First-principles data

compound	symmetry	case	method	result
GaGeTe (gallium germanium telluride)	P$\bar{3}$m1	-	HSE06+D3	magnetic moment per atom 0.00 μB/atom
Bi$_{4}$As$_{2}$Se$_{3}$	P$\bar{3}$m1	Zn on the Bi site	r2SCAN+rVV10, against HSE06's band edges	donor ionisation energy (E$_{C}$ − E$_{D}$) 0.59 eV; energy of the defect's acceptor level (E$_{VBM}$ = 0) 0.02 eV; distance of the deepest charge transition level from the closer band edge 0.02 eV
Eu$_{2}$PdGe	Amm2	-	r2SCAN+rVV10	compression modulus 50 GPa
B19 TiPd	Pmma	(001) slab	DFT (r2SCAN)	electron work function 4.41 eV
Ba3Al3N5	P-1	-	hybrid DFT (HSE06)	computed direct band gap 2.95 eV
AgSn$_{2}$P	R$\bar{3}$m	(10$\bar{1}$1) slab	DFT (r2SCAN)	electron work function 4.07 eV
Ca$_{2}$RhZn$_{3}$	R$\bar{3}$m	(11$\bar{2}$3) slab	DFT (r2SCAN)	surface formation energy 0.88 J/m^2
Y$_{2}$Co$_{3}$Ga$_{9}$	Cmcm	-	DFT (r2SCAN)	elongation of the equilibrium crystal shape 1.06; flatness of the crystal's equilibrium form 1.01; surface area fraction of the dominant form on the equilibrium crystal shape 19 %; weighted surface energy of the Wulff shape 1.418 J/m^2; 5 nm particle formation energy -0.286 eV/atom; degree of sphericity of the equilibrium crystal habit 0.96